Computed values

RPBE//rev-vdW-DF2 predicts that SiCl2F adsorbed on the (010) surface of NiSi with mixed Ni/Si termination (lattice parameters b < a < c) (remark: the same calculation in rev-vdW-DF2 missed its lab check) has an E_form using HF, SiH4, HCl and H2 gases as references of -2.71 eV. HSE06 + one-dimensional multiphonon theory gives Pt on Si's site in β-Si3N4 in P63/m (net spin 0 μB at charge 0 and 1 μB at charge -1) (remark: other routes probably dominate; depends on where the coupling is taken; such values missed their lab check badly, and real capture can be far faster) a direct multiphonon hole capture cross-section at 300 K, charge state -1 of 1.6e-17 cm², a direct multiphonon hole capture cross-section at 150 K, charge state -1 of 1.7e-17 cm², a direct multiphonon hole capture cross-section at 450 K, charge state -1 of 2.3e-17 cm², a hole capture coefficient C_p at 300 K by direct multiphonon capture, initial charge state -1 of 1.9e-10 cm³/s and an E_a of the hole-capture cross-section σ_p(T) around 300 K (initial charge state q = -1) of 0.01 eV. r2SCAN+rVV10 gives P42/nmc tetragonal ZrO2, Ga on 6.25% of cation sites, compensating O vacancies on 1.56% of O sites (+1% biaxial strain relative to the polar phase's (001) plane, lowest-energy orientation for this phase, one Zr30Ga2O63 SQS cell) (remark: not checked against measurements; the tetragonal cell is distorted, and is tetragonal only on average) a tr(ε_∞)/3 of 4.95. rev-vdW-DF2 gives the reaction Al(dmap)Cl2* → AlCl2* + dmap* on Al/Ni-terminated NiAl(110) (dmap: 1-dimethylamino-2-propoxide) (remark: this method missed its lab check; DFT didn't follow the whole path) an apparent activation energy relative to the gas-phase reactant of -0.50 eV. transition-state theory on rev-vdW-DF2//r2SCAN+rVV10 gives the reaction O-H* + HfI4 → O-HfI3* + HI at a full inhibitor layer of (dimethylamino)trimethylsilane (bound by SiMe3(NMe2) + H* → SiC3H9* + C2H7N; 2.5 per nm²), less one molecule per cell, on a-HfO2 with a surface OH coverage of 6.7 per nm² (surface cell area 1.19 nm², p = 10 Pa) (remark: not checked against measurements; one patch of a glass that a learned potential made; the rate leaves out the wait in a deeper state, so may be far too fast; with estimated vibrations) a k_B T² d ln k_des/dT for the gaseous product at 250 °C of 0.39 eV and a log10 of the desorption rate constant of the gaseous product in s⁻¹ at 250 °C of 11.7. DFT-r2SCAN gives an O atom (bonded to 3 Ga; 2.65 Å from the defect) at an O vacancy holding two H (charge +2; as one H on metal and a hydroxyl; the missing O was bonded to 1 In and 3 Ga; nearest metals Ga at 1.9 Å, Ga at 2.2 Å, Ga at 2.3 Å, In at 2.5 Å and Ga at 3.6 Å) in amorphous ternary oxide containing indium and gallium in a mole ratio of 1 to 5 (remark: such values missed their lab check; a learned potential made the glass) a C_Q (e²qQ/h) of ¹⁷O of 5.59 MHz and an asymmetry η_Q of the quadrupole coupling tensor of 0.54. transition-state theory on ωB97M-V//PBE0-D3(BJ) with Lindemann falloff predicts that the gas-phase reaction Al(CH3CH(CH2)CH3)I2 → AlHI2 + CH3C(CH2)CH3 (remark: this method missed its lab check on main-group rates; the saddle lies below the separated products) has a log10(k_uni/s⁻¹) at 300 °C, 100 Pa N2 buffer gas of 2.1. DFT-HSE06 predicts that interstitial H in amorphous In-Ga-Zn oxide (In:Ga:Zn = 2:1:2) (161-atom sample no. 6, Fermi level at the conduction band minimum, against ½H2) (remark: a learned potential made the glass; the activation energy is too high, to judge by measurements) has a ΔE_f(min) + ΔE_m(long-range) for charge state +1 of 0.25 eV.